Crystal  Case  Functional  Remark  d_min(Si–Co) [Å]  Longest Si–Co bond length [Å]  d_min(Si–Si) [Å]  Length of the longest silicon–silicon bond [Å]  d(Si–S_ads) [Å]
uncovered (111) face of CoSi₂ with a terminal silicon–cobalt–silicon trilayer  surface Si atom (bonded to 3 Co and 2 Si, and to S of the adsorbate; level with the adsorbate-free surface's top heavy atom) beside intact adsorbed COS, surface concentration Γ = 0.91 nm⁻²  r²SCAN+rVV10  at best metastable, as a reacted form is lower  2.24  2.31  2.56  2.58  2.24